First-principles data

Calculations on the gas-phase protolysis CoCp(CO)2 + HI → CoI(CO)2 + CpH with transition-state theory with Eckart tunneling on ωB97M-V//ωB97X-D3(BJ) (remark: this method missed its lab check on rates; needs a change of spin, so may be far slower) yield a common logarithm of the limiting high-pressure second-order rate constant in cm³/(molecule·s) at 100 °C via the triplet pathway of -20.6, a common logarithm of the limiting high-pressure second-order rate constant in cm³/(molecule·s) at 200 °C via the triplet pathway of -18.9, a common logarithm of the limiting high-pressure second-order rate constant in cm³/(molecule·s) at 300 °C via the triplet pathway of -17.7 and a common logarithm of the limiting high-pressure second-order rate constant in cm³/(molecule·s) at 400 °C via the triplet pathway of -16.8. With PBEsol on rescaled r2SCAN geometries, we obtain for a free-standing 0.44 nm thick (100) film of CoSi2 (Fm-3m) (3 atomic layers, both faces Si-terminated, 300 K, current along [011]) (remark: not checked against measurements) a ballistic conductance per unit width of 7.73 G₀/nm, a ballistic Landauer conductance per cross-sectional area G/A of 1.35 ×10¹⁵ S/m², a bulk-normalized ballistic conductance per area of 1.68 and a conductivity ratio σ/σ_bulk assuming equal, constant relaxation times of 1.74. Calculations on an isolated neutral Ge–Au atom pair (CM-frame energies, classical scattering off the repulsive wall of the lowest electronic state found) with scalar-relativistic PBE0 (remark: not checked against measurements) yield a momentum transfer cross-section σmt at a collision energy of 100 eV of 4.75 Å², a momentum transfer cross-section σmt at a collision energy of 300 eV of 3.12 Å², a momentum transfer cross-section σmt at a collision energy of 1000 eV of 1.76 Å² and a momentum transfer cross-section σmt at a collision energy of 3000 eV of 0.978 Å². With RPBE ΔSCF on r2SCAN+rVV10 geometries, we obtain for a surface Co atom (bonded to 9 Co, and to Si of the adsorbate; level with the adsorbate-free surface's top heavy atom; one of 3 alike) beside reacted SiMe3Cl (split into C2H6Si (on Co), CH3 (on Co) and Cl (on Co)) on pristine Co(0001) (θ = 1.19 nm⁻²) (remark: its lab check passed, but had no case like this; its calibration, in a metal, may not carry over; other products may be lower; about the mean of a spin-split line) a Co 2p3/2 core-level binding energy (CLBE, Fermi-level reference, aligned to one measured peak) of 778.24 eV. Calculations on the clean α-Al2O3(0001) surface with an adsorbed Al_4 cluster (unreacted on the surface) with rev-vdW-DF2 (remark: the same calculation in r2SCAN+rVV10 missed its lab check; the flat form isn't level) yield an energy of the heaped or upright form less the flat-lying form of -0.50 eV. With r2SCAN, we obtain for Li and P co-doped wurtzite AlN (12.5% and 12.5% of cation sites, respectively) (σ = 0, single SQS configuration, Al36Li6P6N48) (remark: not checked against measurements) an a-axis lattice constant of 3.098 angstrom and a unit-cell parameter c of 4.954 angstrom. With r2SCAN, we obtain for a Zn atom (bonded to 4 O; 3.05 Å from the defect) at an O vacancy (charge +2; the missing O was bonded to 3 In and 1 Zn; nearest metals In at 2.2 Å, In at 2.4 Å, Zn at 2.5 Å, In at 2.5 Å and Zn at 3.1 Å) in amorphous InGaZnO4 (a-InGaZnO4) (remark: not checked against measurements; a learned potential made the glass; without the cell's charged background, about 0.2 eV higher per unit of positive charge; with the core hole its sign may differ) an initial-state Zn 1s core-level shift (CLS) from the mean Zn binding energy in the defect-free film of 0.30 eV and an initial-state chemical shift of the Zn 1s XPS binding energy from the same atom's defect-free value of 0.15 eV. Calculations on aqueous [Hg(C5H7O2)(H2O)2]⁺ (T-shaped, singlet, ligand bound by 1 C; ligand, in any protonation state: acetylacetonate) with ωB97M-V/SMD//B3LYP-D4 with 12 explicit outer waters yield a total IAO charge of the explicit outer hydration shell of 0.10 e. With HSE06 on r2SCAN geometries, we obtain for an O atom (bonded to 3 Ga; 3.85 Å from the defect) at interstitial H (charge -1; as a hydroxyl; nearest metals Ga at 2.3 Å, Ga at 2.4 Å, In at 2.6 Å, Ga at 2.8 Å and Ga at 3.0 Å) in amorphous InGaO_x (In/Ga = 1/5) (remark: such values missed their lab check; a learned potential made the glass; metals trap two of the electrons, and in HSE06 such forms are almost never as stable as charge +1) a NQCC C_Q for ¹⁷O of 5.11 MHz. Calculations on a copper-for-yttrium substitution in Al3YN4 (Cm) (chemically ordered alloy) with HSE06 (remark: less sure for a partly filled d or f shell; the host's gap may be too narrow; this method missed its lab check) yield a (+2/0) defect level above the top of the valence band of 0.94 eV, a (+2/0) defect level below the bottom of the conduction band of 2.80 eV, a (0/-1) defect level above the top of the valence band of 1.39 eV, a (0/-1) defect level below the bottom of the conduction band of 2.35 eV, a (-1/-2) defect level above the top of the valence band of 2.92 eV and a (-1/-2) defect level below the bottom of the conduction band of 0.82 eV. With r2SCAN+rVV10//rev-vdW-DF2, we obtain for the reaction CCCHCHCHCC* → CCCHCCHCC* + H* on Ru(10-15) (remark: the same calculation in rev-vdW-DF2 missed its lab check) a reaction barrier measured from the adsorbed reactant of 1.25 eV. With r2SCAN-D4/SMD//B3LYP-D4, we obtain for the aqueous oxidation of the Si-H bond of Si-H at a corner of a ten-atom cage cut from silicon and capped with H, as on a (111) face (a cluster model of silicon) by H2O2 (explicit solvation by 3 extra waters, 1 molar etchant, oxidation in more than one elementary step) (remark: this method missed its lab check) a relative Gibbs energy of the pre-reactive complex (25 °C, separated reactants as zero) of 28.2 kJ mol⁻¹, a Gibbs energy of the addition intermediate at 25 °C measured from the isolated reactants of 90.0 kJ mol⁻¹, a ΔG(isolated reactants → TS2) at 25 °C (H-O forms while Si-H and O-O break in TS2) of 102.8 kJ mol⁻¹ and a ΔGPC relative to isolated reactants (T = 25 °C) of -379.8 kJ mol⁻¹. Calculations on Cr_Al substitutional defect at the 180° DW on (11-20) in wz-AlN (armchair inversion domain boundary, supercell charge 0, wall cross-section 107 Å² per defect, wall advancing without bending) with HSE06 on r2SCAN+rVV10 geometries (remark: not checked against measurements) yield a barrier to the wall stepping through the defect in the more favourable direction of 1.841 eV, a harder-direction activation barrier for a domain-wall step across the defect of 1.841 eV, an overall barrier to wall passage through the defect, lower-barrier direction of 2.250 eV, an overall energy barrier for the domain wall to pass the defect, harder direction of 2.278 eV and a barrier to domain-wall motion in the defect-free reference, same wall area of 2.017 eV. Calculations on the Ruddlesden-Popper form of Sr4Ti3O10 ((001) film at -2% biaxial strain, space group Cmce, the ideal Ruddlesden-Popper cell's axes a ≤ b) with LDA (remark: the same calculation in PBEsol on the r2SCAN+rVV10 structure missed its lab check) yield an aa component of the electronic dielectric tensor of 5.82, a high-frequency dielectric constant along b of 5.82 and an optical permittivity ε∞ along c of 5.48. With DD-PBE0 on HSE06 geometries, we obtain for Co on In's site in bixbyite In2O3 (Ia-3) (charge +1, spin 1/2, on the In site with 6 O at a mean 2.18 Å, about S6 symmetry, nucleus: In with 6 O at 2.12 to 2.27 Å, 3.3 Å from the atom with the most spin, mean of 6 alike) a NQCC of ¹¹⁵In of 156 MHz and a Voronoi atomic spin population ρ of 0.002 electrons. Calculations on the conversion of Ir(CH2CHCH2)3(g) + 9 HCOOH(g) into elemental Ir(s) + 18 CO(g) + 33/2 H2(g) with CCSD(T) with measured sublimation enthalpies yield a heat of reaction at 298 K (ΔH) of 11.88 eV. Calculations on an unsupported (111) nanosheet comprising 5 cationic layers of orthorhombic Pca21-HfO2 (polarization along c, NH substituted for O on both surfaces, 2 per surface per 45 Å² cell) with r2SCAN on r2SCAN+rVV10 geometries (remark: not checked against measurements; includes the effect of the field from its faces' net charge) yield an area-normalized excess energy ΔE/2A (average of both faces, relative to the crystal and free NH3 and H2O at 0 K) of 2.181 J m⁻², an E_rel w.r.t. bulk monoclinic P21/c, NH3(g) and H2O(g) at 0 K of 673.2 meV per cation and a reaction energy ΔE per replacement of O with NH on the pristine film, consuming NH3 and releasing H2O (negative if favourable) of 0.952 eV. Calculations on an isolated neutral O–Ru atom pair (for the lowest-energy unrestricted determinant found) with scalar-relativistic CCSD(T) (remark: unlike r2SCAN's) yield a number of excess majority-spin electrons at a distance of 0.6 Å of 0.00, a number of excess majority-spin electrons at a distance of 1.3 Å of 0.00, a number of excess majority-spin electrons at a distance of 1.4 Å of 0.00 and a number of excess majority-spin electrons at a distance of 1.5 Å of 2. Calculations on titanium on the silicon site in TiSi2 (Cmcm) (4c silicon site, first neighbor another silicon atom 2.51 Å away) with r2SCAN + defect scattering theory (remark: not checked against measurements) yield a Tr(Δρ0)/(3c) (c → 0) of 72.6 μΩ cm per at.%, a Δρ0,a/c in the dilute limit of 47.7 μΩ cm per at.%, a b-axis residual resistivity per atomic percent in the dilute limit of 132 μΩ cm per at.% and a residual resistivity increase per at.% of defects along [001], dilute limit of 38.5 μΩ cm per at.%. Calculations on one Se atom on pristine 2D SiO2 (freestanding hexagonal bilayer) with RPBE-D3(0) on r2SCAN+rVV10 geometries (remark: barely checked against measurements) yield an E_bind at the global-minimum site (free-atom reference, bound states positive) of 0.17 eV. Calculations on an O atom (bonded to 2 In and 1 Ga at 1.89 to 2.07 Å) in a-In–Ga–Zn–O with cation ratio In:Ga:Zn = 2:1:3 (defect-free quenched configuration #2) with LAK on r2SCAN geometries (remark: such values missed their lab check; a learned potential made the glass) yield a NQCC C_Q for ¹⁷O of 4.15 MHz. With B3LYP-D4/C-PCM with 12 explicit outer waters, we obtain for the [RuF2(OH)3(H2O)]²⁻ anion in water (octahedral, S = 1/2) an average ruthenium–fluorine bond length of 2.072 angstrom, an average Ru–O(hydroxide) bond length of 2.017 angstrom, a mean Ru–O(H2O) bond length of 2.179 angstrom, a H-bond count with outer waters (solute as donor) of 5 and a number of H-bonds accepted by the solute from the outer waters of 11. With PBE0-D3(BJ)//ωB97X-D3(BJ), we obtain for the reactant adduct in the vapor-phase protolysis step SiH2Cl2 + HN(CH3)2 → SiHCl2N(CH3)2 + H2 (multiplicity = 1) (remark: not checked against measurements) an enthalpy minus the summed enthalpies of the isolated reactants, all at 298 K of -39.2 kJ mol⁻¹. Calculations on a short-circuited capacitor of tetragonal P4mm KNbO3(001) with VN(001) electrodes (17 cation planes thick, ending in KO, rock-salt VN strained to fit the film, abrupt single-domain model, polarity named as it started, planes counted from the interface that the polarization points away from) with r2SCAN+rVV10 (remark: not checked against measurements; the film lost most of its polarization as it relaxed) yield an out-of-plane polar cation–anion displacement in cation layer 13 of -0.10 angstrom, an out-of-plane polar cation–anion displacement in cation layer 14 of -0.18 angstrom, an out-of-plane polar cation–anion displacement in cation layer 15 of -0.16 angstrom, an out-of-plane polar cation–anion displacement in cation layer 16 of -0.25 angstrom and an out-of-plane polar cation–anion displacement in cation layer 17 of -0.50 angstrom.